CuErBaS3 [Cmcm, #63] / r²SCAN / barium electric field gradient (Vzz) -2.92 ×10²¹ V/m² / EFG asymmetry parameter η at the Ba site 0.21 / modulus of the barium nuclear quadrupole coupling e²Qq/h 16.7 MHz / highest pure quadrupole resonance frequency of barium 8.40 MHz / copper electric field gradient (Vzz) -1.33 ×10²¹ V/m² / EFG asymmetry parameter η at the Cu site 0.58
GaAuY [P-6m2, #187] / r²SCAN / gallium electric field gradient (Vzz) 8.16 ×10²¹ V/m² / EFG asymmetry parameter η at the Ga site 0.00 / modulus of the gallium nuclear quadrupole coupling e²Qq/h 33.7 MHz / highest pure quadrupole resonance frequency of gallium 16.9 MHz